DFT results

diffusion Monte Carlo on cohesion (with LDA's fixed nodes) predicts that orthorhombic Ca<sub>2</sub>Si has a DMC cohesive energy of 3.27 eV per atom.
diffusion Monte Carlo on cohesion (with LDA's fixed nodes) predicts that As2Te2Se in R-3m has a DMC cohesive energy of 2.62 eV per atom.
Experiment gives SiO2 (cristobalite) a cohesive energy of 1845 kJ/mol. diffusion Monte Carlo on cohesion (with LDA's fixed nodes) gives SiO2 in Ibam a DMC cohesive energy of 6.50 eV per atom.
In the lab, AlF3 (R-3c) shows a cohesive energy of 2067.5 kJ/mol (298.15 K, enthalpy of atomisation at 298 K). diffusion Monte Carlo on cohesion (with LDA's fixed nodes) predicts that AlF3 in Cmcm has a DMC cohesive energy of 5.47 eV per atom.
diffusion Monte Carlo on cohesion (with LDA's fixed nodes) gives B<sub>2</sub>AsP in I-42d, No. 122 a DMC cohesive energy of 4.93 eV per atom.
diffusion Monte Carlo on cohesion (with LDA's fixed nodes) predicts that SiBr in P-3m1 has a DMC cohesive energy of 3.58 eV per atom.
diffusion Monte Carlo on cohesion (with LDA's fixed nodes) gives Na<sub>2</sub>CBr in Immm, No. 71 a DMC cohesive energy of 3.59 eV per atom.
diffusion Monte Carlo on cohesion (with LDA's fixed nodes) gives Be<sub>13</sub>Si<sub>3</sub>B<sub>6</sub>C<sub>2</sub> in I-43m, No. 217 a DMC cohesive energy of 4.57 eV per atom.
diffusion Monte Carlo on cohesion (with LDA's fixed nodes) predicts that LiSbN<sub>2</sub> in R-3m, No. 166 has a DMC cohesive energy of 3.60 eV per atom.
diffusion Monte Carlo on cohesion (with LDA's fixed nodes) predicts that rhombohedral Al4C3 in R-3m has a DMC cohesive energy of 5.51 eV per atom.
diffusion Monte Carlo on cohesion (with LDA's fixed nodes) predicts that AlTe in R3m, No. 160 has a DMC cohesive energy of 3.45 eV per atom.
diffusion Monte Carlo on cohesion (with LDA's fixed nodes) predicts that Cs2BaI4 in I-42d has a DMC cohesive energy of 3.25 eV per atom.
diffusion Monte Carlo on cohesion (with LDA's fixed nodes) predicts that K2PtCl6-type ZrRb<sub>2</sub>I<sub>6</sub> has a DMC cohesive energy of 3.16 eV per atom.
diffusion Monte Carlo on cohesion (with LDA's fixed nodes) gives BaRb<sub>2</sub>I<sub>4</sub> in I-42d, No. 122 a DMC cohesive energy of 3.22 eV per atom.
diffusion Monte Carlo on cohesion (with LDA's fixed nodes) predicts that TiZrBa<sub>2</sub>O<sub>6</sub> in Fm-3m, No. 225 has a DMC cohesive energy of 6.55 eV per atom.
diffusion Monte Carlo on cohesion (with LDA's fixed nodes) predicts that ZrSeS<sub>2</sub> in P2<sub>1</sub>/m, No. 11 has a DMC cohesive energy of 4.97 eV per atom.
In the lab, Si3N4 (hexagonal) shows a cohesive energy of 5.93 eV per atom (atomization energy from thermochemical data at 298 K). diffusion Monte Carlo on cohesion (with LDA's fixed nodes) predicts that beta-Si<sub>3</sub>N<sub>4</sub> has a DMC cohesive energy of 6.11 eV per atom.
diffusion Monte Carlo on cohesion (with LDA's fixed nodes) gives Sb2F7 in P21/m a DMC cohesive energy of 3.71 eV per atom.
diffusion Monte Carlo on cohesion (with LDA's fixed nodes) gives BaZrN2 in P4/nmm a DMC cohesive energy of 5.95 eV per atom.
diffusion Monte Carlo on cohesion (with LDA's fixed nodes) predicts that KP3I4 in P21/c has a DMC cohesive energy of 2.45 eV per atom.
diffusion Monte Carlo on cohesion (with LDA's fixed nodes) predicts that MgBeSe2 in I-42d has a DMC cohesive energy of 3.72 eV per atom.
diffusion Monte Carlo on cohesion (with LDA's fixed nodes) predicts that Br<sub>2</sub>O<sub>5</sub> in P2<sub>1</sub>/c, No. 14 has a DMC cohesive energy of 1.81 eV per atom.
diffusion Monte Carlo on cohesion (with LDA's fixed nodes) predicts that AlScO<sub>3</sub> perovskite has a DMC cohesive energy of 6.82 eV per atom.
diffusion Monte Carlo on cohesion (with LDA's fixed nodes) predicts that Cs<sub>2</sub>IF in R-3m, No. 166 has a DMC cohesive energy of 3.24 eV per atom.